## (0001)-oriented fluorinated α-Al₂O₃ with 5.1 terminal F per nm² and 5.1 bridging F per nm², recoil ejection of AlF2 from the surface, kick along the outward normal to the group AlF2 as a whole with ligands that it shared with its neighbours, which has 2 Al-O and 2 F-Al bonds to the surface and whose Al lies 1.61 Å below the highest atom, 1.37 nm² cell at 0 K, one trajectory after a recoil of 14.82 eV
r2SCAN molecular dynamics results
rise of the AlF2 (at 91.7 fs): 3.50 Å